First-principles data

| Compound | Symmetry | System | Method | Remark | Result |
|---|---|---|---|---|---|
| rutile SnO2 | P42/mnm | Bi on Sn's site, charge 0, spin 1/2, about D2h symmetry, nucleus: Sn with 6 O at 2.06 to 2.07 Å, 5.73 Å from the atom with the most spin, mean of 8 alike | PBEsol on HSE06 geometries | - | net spin on the atom (in its Voronoi cell) 0.002 electrons |
| IrAl | Pm$\bar{3}$m | vacancy-mediated migration of Y, on Al's site, paired with a vacancy of Al | RPBE on r2SCAN geometries | not checked against measurements | solute-vacancy binding energy (positive if they attract) 0.03 eV |
| MgO | Fm-3m | Ti on Mg's site, charge +1, 1 unpaired electron, no free-carrier scattering, 1e20 defects/cm³ | PBEsol (partly with r2SCAN force constants) + T-matrix and Boltzmann transport | the same calculation in r2SCAN missed its lab check on dopants that give free carriers; the defect's scattering is probably a little low; leaves out scattering by the defect's spin or reorientation; sensitive to a small gap between the defect's levels | mean phonon-defect scattering rate (2 THz) 0.15 ns⁻¹; mean phonon-defect scattering rate (3 THz) 0.67 ns⁻¹; mean phonon-defect scattering rate (4 THz) 2.3 ns⁻¹; mean phonon-defect scattering rate (6 THz) 38 ns⁻¹; mean phonon-defect scattering rate (8 THz) 57 ns⁻¹; mean phonon-defect scattering rate (12 THz) 110 ns⁻¹ |
| amorphous multicomponent oxide with In, Ga and Zn cations in a mole ratio of 2:3:1 | - | Zn atom (bonded to 5 O; 3.76 Å from the defect) at an O vacancy (charge +2; the missing O was bonded to 2 In, 1 Ga and 1 Zn; nearest metals In at 2.3 Å, In at 2.6 Å, Zn at 2.7 Å, Ga at 2.7 Å and In at 3.4 Å) | HSE06 on r2SCAN geometries | such values missed their lab check; a learned potential made the glass | quadrupole coupling C_Q of ⁶⁷Zn 27.2 MHz |